At the B2GP-PLYP-D3(BJ)//ωB97X-D3(BJ) level, the gas-phase dissociative ionization e⁻ + Zn(MeCp)2 → Zn(MeCp) + MeCp⁺ + 2 e⁻ (remark: not checked against measurements; a ground state's spin is unsure) shows a thermochemical threshold E_th(0 K) of 10.45 eV. According to CCSD(T)//ωB97X-D3(BJ), ion-pair production in the gas phase (e + SiH2F2 → SiH2F⁺ + F⁻ + e) (remark: not checked against measurements) has a thermochemical threshold E_th(0 K) of 11.56 eV. According to B2GP-PLYP-D3(BJ)//ωB97X-D3(BJ), the gas-phase ion-pair formation e⁻ + Et2S → CH3CH2SCH2CH2⁺ (rearranged) + H⁻ + e⁻ (parent molecule: diethyl sulfide) (remark: not checked against measurements) has a thermochemical threshold E_th(0 K) of 9.78 eV. According to CCSD(T)//ωB97X-D3(BJ), dissociative electron attachment to gas-phase SiH2ClI yielding SiH2I⁻ + Cl (remark: not checked against measurements) has a thermochemical threshold E_th(0 K) of 2.38 eV. At the PBE0-D3(BJ)//ωB97X-D3(BJ) level, the gas-phase dissociative ionization e⁻ + SiMe2Br2 → SiMeBr2 + CH3⁺ + 2 e⁻ (remark: not checked against measurements) shows a thermochemical threshold E_th(0 K) of 13.74 eV. At the PBE0-D3(BJ)//ωB97X-D3(BJ) level, the gas-phase ion-pair formation e⁻ + SiMe3(OiPr) → SiMe3⁺ + OiPr⁻ + e⁻ (remark: not checked against measurements) shows a thermochemical threshold E_th(0 K) of 9.43 eV. At the ωB97M-V//ωB97X-D3(BJ) level, the gas-phase dissociative electron attachment e⁻ + YH(OMe)2 → Y(OMe)2⁻ + H (remark: not checked against measurements) shows a thermochemical threshold E_th(0 K) of 2.23 eV. At the CCSD(T)//ωB97X-D3(BJ) level, the gas-phase dissociative ionization e⁻ + TiMeF3 → TiF3⁺ + CH3 + 2 e⁻ (remark: not checked against measurements) shows a thermochemical threshold E_th(0 K) of 11.91 eV. At the B2GP-PLYP-D3(BJ)//ωB97X-D3(BJ) level, the gas-phase dissociative electron attachment e⁻ + MgCl(NEt2) → Mg(NEt2) + Cl⁻ (remark: not checked against measurements) shows a thermochemical threshold E_th(0 K) of 1.36 eV. At the ωB97M-V//ωB97X-D3(BJ) level, ion-pair production in the gas phase (e + C2F5Cl → C2F5⁺ + Cl⁻ + e) (parent molecule: chloropentafluoroethane) (remark: not checked against measurements) shows a thermochemical threshold E_th(0 K) of 9.22 eV. At the PBE0-D3(BJ)//ωB97X-D3(BJ) level, the gas-phase dissociative ionization e⁻ + InH2(OH2) → InH(OH2) + H⁺ + 2 e⁻ (remark: not checked against measurements) shows a thermochemical threshold E_th(0 K) of 15.12 eV. At the B2GP-PLYP-D3(BJ)//ωB97X-D3(BJ) level, the electron-induced cleavage of a free CuCl(PH3) molecule into neutral CuCl, the PH3⁺ fragment ion and 2 outgoing electrons (remark: not checked against measurements) shows a thermochemical threshold E_th(0 K) of 11.56 eV. According to PBE0-D3(BJ)//ωB97X-D3(BJ), the gas-phase dissociative electron attachment e⁻ + TMDSO → CH3SiH(O)CH3 + SiHMe2⁻ (parent molecule: 1,1,3,3-tetramethyldisiloxane) (remark: not checked against measurements) has a thermochemical threshold E_th(0 K) of 4.67 eV. At the B2GP-PLYP-D3(BJ)//ωB97X-D3(BJ) level, gas-phase SnCl3⁺ production via e⁻ + SnCl3(OAc) → SnCl3⁺ + OAc + 2e⁻ (remark: not checked against measurements) shows a thermochemical threshold E_th(0 K) of 12.27 eV. According to B2GP-PLYP-D3(BJ)//ωB97X-D3(BJ), the ionizing electron–Nb(OH) collision yielding OH⁺ + Nb + 2e in the gas phase (remark: not checked against measurements) has a thermochemical threshold E_th(0 K) of 17.71 eV. At the ωB97M-V//ωB97X-D3(BJ) level, the gas-phase dissociative electron attachment e⁻ + Au(PMe3) → Au⁻ + PMe3 (remark: not checked against measurements) shows a thermochemical threshold E_th(0 K) of -0.65 eV. According to PBE0-D3(BJ)//ωB97X-D3(BJ), the gas-phase dissociative ionization e⁻ + SiH3(OEt) → SiH2(OEt)⁺ + H + 2 e⁻ (remark: not checked against measurements) has a thermochemical threshold E_th(0 K) of 10.70 eV. At the r2SCAN-D4//ωB97X-D3(BJ) level, ion-pair production in the gas phase (e + SnCl3I → SnCl2I⁺ + Cl⁻ + e) (remark: not checked against measurements) shows a thermochemical threshold E_th(0 K) of 8.21 eV. According to CCSD(T)//ωB97X-D3(BJ), dissociative electron ionisation of an isolated AsFCl2 molecule giving neutral AsFCl, Cl⁺ and 2 outgoing electrons (remark: not checked against measurements) has a thermochemical threshold E_th(0 K) of 16.19 eV. According to PBE0-D3(BJ)//ωB97X-D3(BJ), e + SeHBr → H + SeBr+ + 2e (dissociative ionization, gas phase) (remark: not checked against measurements) has a thermochemical threshold E_th(0 K) of 11.95 eV. According to B2GP-PLYP-D3(BJ)//ωB97X-D3(BJ), the gas-phase dissociative ionization e⁻ + Nb(NMe2) → Nb + NMe2⁺ + 2 e⁻ (remark: not checked against measurements; a ground state's spin is unsure; the ion is taken intact, though it has a lower isomer) has a thermochemical threshold E_th(0 K) of 12.39 eV. At the B2GP-PLYP-D3(BJ)//ωB97X-D3(BJ) level, dissociative electron ionisation of an isolated WO2S molecule giving neutral WOS, O⁺ and 2 outgoing electrons (remark: not checked against measurements; a ground state's spin is unsure) shows a thermochemical threshold E_th(0 K) of 20.24 eV. At the PBE0-D3(BJ)//ωB97X-D3(BJ) level, the gas-phase dissociative ionization e⁻ + Fe(CO)3(NCMe) → Fe(CO)3⁺ + MeCN + 2 e⁻ (NCMe: acetonitrile) (remark: not checked against measurements) shows a thermochemical threshold E_th(0 K) of 8.29 eV. At the CCSD(T)//ωB97X-D3(BJ) level, the gas-phase dissociative electron attachment e⁻ + SeMeBr → SeMe + Br⁻ (remark: not checked against measurements) shows a thermochemical threshold E_th(0 K) of -1.12 eV.